When an Ir atom (bonded to 6 C, and to 3 Ir of the surface) of intact adsorbed (1,3-cyclohexadiene)(methylcyclopentadienyl)iridium on clean Ir(111) surface (surface coverage 0.98 nm⁻²) is calculated with r2SCAN ΔSCF on r2SCAN+rVV10 geometries (remark: its lab check passed, but had no case like this; partly dissociated, with a bond stretched by over 18%; less sure for a transition metal in a compound), the Fermi-referenced Ir 4f7/2 XPS binding energy calibrated to a single measured peak is 61.25 eV, the Ir 4f7/2 CLS relative to the substrate component is 0.44 eV, the Ir 4f7/2 core-level shift excluding final-state screening, relative to the same line of the substrate is -0.02 eV and the core-hole screening contribution to the Ir 4f7/2 BE shift relative to the substrate signal is 0.46 eV.